Calculated properties

- Ag in Fm-3m, Ta solute substituting for Ag at the edge dislocation with Burgers vector 1/2⟨110⟩, b = 1/2⟨110⟩, line direction ⟨112⟩, slip plane (111), defect spacing of 9.9 Å along the line: PBEsol nearest-neighbor distance of Ta in the bulk 2.85 Å, Löwdin atomic charge on Ta (bulk) -0.30 e